Simulation summary

- an isolated pair of neutral As and Lu atoms, lowest electronic state found, head-on collision, by centre-of-mass energy: scalar-relativistic r2SCAN (remark: not checked against measurements) r_min at 1 eV 1.885 angstrom, r_min at 3 eV 1.806 angstrom, r_min at 10 eV 1.631 angstrom, r_min at 30 eV 1.401 angstrom, r_min at 100 eV 1.131 angstrom, r_min at 300 eV 0.892 angstrom
- free pair of neutral oxygen and rubidium atoms, collision: head-on, energy: CM frame, electronic state: lowest found: scalar-relativistic MP2 (remark: not checked against measurements) r_min at 1 eV 1.577 angstrom, r_min at 3 eV 1.472 angstrom, r_min at 10 eV 1.277 angstrom, r_min at 30 eV 1.071 angstrom, r_min at 100 eV 0.846 angstrom, r_min at 300 eV 0.639 angstrom
- an isolated pair of neutral Mg and Zr atoms, lowest electronic state found, head-on collision, by centre-of-mass energy: scalar-relativistic Hartree-Fock (remark: not checked against measurements) r_min at 1000 eV 0.4989 angstrom, r_min at 3000 eV 0.3256 angstrom
- an isolated pair of neutral Si and Y atoms, lowest electronic state found, head-on collision, by centre-of-mass energy: scalar-relativistic ωB97M-V (remark: not checked against measurements) r_min at 1000 eV 0.516 angstrom, r_min at 3000 eV 0.3405 angstrom
- free pair of neutral yttrium and indium atoms, collision: head-on, energy: CM frame, electronic state: lowest found: scalar-relativistic LDA (remark: not checked against measurements) r_min at 1000 eV 0.690 angstrom, r_min at 3000 eV 0.4863 angstrom
- free pair of neutral nitrogen and silver atoms, collision: head-on, energy: CM frame, electronic state: lowest found: scalar-relativistic Hartree-Fock (remark: not checked against measurements) r_min at 1000 eV 0.4361 angstrom, r_min at 3000 eV 0.2814 angstrom
- free pair of neutral tellurium and lead atoms, collision: head-on, energy: CM frame, electronic state: lowest found: scalar-relativistic MP2 (remark: not checked against measurements) r_min at 300 eV 1.049 angstrom
- free pair of neutral palladium and cesium atoms, collision: head-on, energy: CM frame, electronic state: lowest found: scalar-relativistic PBE0 (remark: not checked against measurements) r_min at 1000 eV 0.725 angstrom, r_min at 3000 eV 0.524 angstrom
- free pair of neutral boron and aluminum atoms, collision: head-on, energy: CM frame, electronic state: lowest found: scalar-relativistic r2SCAN (remark: not checked against measurements) r_min at 1 eV 1.503 angstrom, r_min at 3 eV 1.415 angstrom, r_min at 10 eV 1.220 angstrom, r_min at 30 eV 0.936 angstrom, r_min at 100 eV 0.639 angstrom, r_min at 300 eV 0.4395 angstrom
- an isolated pair of neutral V and Se atoms, lowest electronic state found, head-on collision, by centre-of-mass energy: scalar-relativistic MP2 (remark: not checked against measurements) r_min at 1 eV 1.680 angstrom, r_min at 3 eV 1.619 angstrom, r_min at 10 eV 1.477 angstrom, r_min at 100 eV 1.019 angstrom, r_min at 300 eV 0.783 angstrom, r_min at 1000 eV 0.543 angstrom
- free pair of neutral iodine and osmium atoms, collision: head-on, energy: CM frame, electronic state: lowest found: scalar-relativistic r2SCAN (remark: not checked against measurements; lacks spin-orbit coupling, which matters here) r_min at 1 eV 1.971 angstrom, r_min at 3 eV 1.897 angstrom, r_min at 10 eV 1.743 angstrom, r_min at 30 eV 1.538 angstrom, r_min at 100 eV 1.269 angstrom
- free pair of neutral palladium and tungsten atoms, collision: head-on, energy: CM frame, electronic state: lowest found: scalar-relativistic PBE0 (remark: not checked against measurements; lacks spin-orbit coupling, which matters here) r_min at 1 eV 1.885 angstrom, r_min at 3 eV 1.792 angstrom, r_min at 10 eV 1.623 angstrom, r_min at 30 eV 1.418 angstrom, r_min at 100 eV 1.175 angstrom